Within PET-MAD-S 1.6+D3(BJ) (machine-learned potential), VNICl₃ [P1̄, No. 2] is found to have a ΔH_f of -0.88 eV atom⁻¹.
YCu4In [F-43m] was studied in DFT-HSE06 (remark: doubtful: it includes the strain energy of another functional's geometry), where its ΔH_f equals -0.34 eV atom⁻¹.
Within RPA@r²SCAN, Al₂ZnSnN₄ [Pm, No. 6] (remark: doubtful: it includes the strain energy of another functional's geometry) is found to have a ΔH_f of -0.78 eV atom⁻¹.
TiZr2Zn3 [P4/mmm] was studied in DFT-r2SCAN, where its ΔH_f equals -0.29 eV atom⁻¹.